First-principles data

v2-sregTM gives a (110)-oriented Ba₂IrO₆ surface [Fm3̄m] (t_film = 5.7 Å) a mean density of states in a window of roughly ±0.2 eV centred on EF of 0.790 states/eV per atom.

HSEsol predicts that a (101)-oriented CaLaCo₄P₄ surface [P4/mmm] (t_film = 3.5 Å) has a mean density of states in a window of roughly ±0.2 eV centred on EF of 0.201 states/eV per atom, a spin polarisation near the Fermi level of 99.65 % and a maximum spin magnetic moment on a single atom of 1.373 μB.